Simulation summary

Crystal	Symmetry	Case	Functional	Work function Φ [eV]
Y2Rh3Ge(01-12) slab	R-3m, #166	another cut	r2SCAN+rVV10	3.75
SrNi2Ge2(112) slab	I4/mmm, #139	no spin	PBE	3.71
PdBi2(110) slab	Fm-3m, #225	-	r2SCAN+rVV10	4.23
Re3Ge3As4(211) slab	Im-3m, #229	-	r²SCAN	4.71
LaAlSi2(10-13) slab	P-3m1, #164	-	r²SCAN	3.95
B2 ZrRu(110) slab	-	-	r2SCAN+rVV10	4.29
Sr2ThC6	P-1	(1-12) surface	r2SCAN+rVV10	2.20
Zr2CuSb3(001) slab	P-4m2, #115	-	r2SCAN+rVV10	4.71
Ti2Hg4N(0001) slab	P-3m1, #164	-	r²SCAN	4.44
Cu2Al3(10-10) slab	P-3m1, #164	-	r²SCAN	4.51
BaPt2(10-11) slab	P6/mmm, #191	-	PBE	3.76
CaNi2Al4Si3(0001) slab	P-3m1, #164	no spin	r²SCAN	2.08
LaZrRe4(0001) slab	P-3m1, #164	-	PBE	2.31
BaRhPb(001) slab	P4/nmm, #129	-	PBE	1.77
RbAcRh4As4(001) slab	P4/mmm, #123	-	r2SCAN+rVV10	1.36
Mg3Cu2Sb3	Imm2	(110) surface	r²SCAN	4.43
CrMn(211) slab	Pm-3m, #221	-	r2SCAN+rVV10	4.08
TlHf2ZrS6	C2/m	(001) surface	r²SCAN	3.40
full-Heusler Fe2TiSi(110) slab	-	no spin	r2SCAN+rVV10	4.50
BaBeSi(0001) slab	P6_3/mmc, #194	-	r2SCAN+rVV10	1.69
YAu(010) slab	Cmcm, #63	-	r2SCAN+rVV10	3.45
MAX-phase Ti2AlN(11-20) slab	-	-	r²SCAN	3.36
AuZr3N2	Cmcm	(010) surface	r²SCAN	4.52
TbNi2Si2(103) slab	I4/mmm, #139	no spin	r²SCAN	4.14